PET-MAD-S 1.6 (machine-learned potential) predicts that Cu3PBi in Pmm2, No. 25 (remark: doubtful: it relaxed to a cell whose proportions differ from the given one's by over 8%) has a lowest q = 0 optical phonon frequency ν_opt (minus sign if imaginary) of 56.93 cm^-1.
CHGNet 0.3.0 (machine-learned potential) predicts that Li2ZrMoO6 in R3 has a lowest q = 0 optical phonon frequency ν_opt (minus sign if imaginary) of 126.5 cm^-1.
r2SCAN gives SnGe3 in P-4m2, No. 115 a lowest q = 0 optical phonon frequency ν_opt (minus sign if imaginary) of 66.89 cm^-1.
SevenNet-0 (machine-learned potential) gives SmY2O4Cl in P4/mmm, No. 123 a lowest q = 0 optical phonon frequency ν_opt (minus sign if imaginary) of -77.94 cm^-1.
PET-MAD-S 1.6 (machine-learned potential) gives YSc2GaN4 in Cm, No. 8 a lowest q = 0 optical phonon frequency ν_opt (minus sign if imaginary) of 93.19 cm^-1.
PBE gives Ag3CuSn4 in P-3m1, No. 164 a lowest q = 0 optical phonon frequency ν_opt (minus sign if imaginary) of 46.13 cm^-1.
PET-MAD-S 1.6 (machine-learned potential) predicts that LaAl2 in Fd-3m (on the lattice of CaAl2) has a lowest q = 0 optical phonon frequency ν_opt (minus sign if imaginary) of 94.58 cm^-1.
r2SCAN gives NbP in P-6m2, No. 187 ((10-10) biaxial strain, ε = -1.5%) a lowest q = 0 optical phonon frequency ν_opt (minus sign if imaginary) of 332.7 cm^-1.
LDA predicts that a two-dimensional crystal of ZrS2 (using the SnS2 cell parameters) has a lowest q = 0 optical phonon frequency ν_opt (minus sign if imaginary) of 162.3 cm^-1.
PBE predicts that Mg2STe in P3m1, No. 156 ((11-20)-plane biaxial strain: +2.4%, cell clamped out of plane) has a lowest q = 0 optical phonon frequency ν_opt (minus sign if imaginary) of 65.96 cm^-1.
PET-OMat-S (machine-learned potential) predicts that Al2InN3 in I4/mmm (on the lattice of Sc2InN3) has a lowest q = 0 optical phonon frequency ν_opt (minus sign if imaginary) of -263.3 cm^-1.
PBE gives Cs in P63/mmc, No. 194 a lowest q = 0 optical phonon frequency ν_opt (minus sign if imaginary) of 14.00 cm^-1.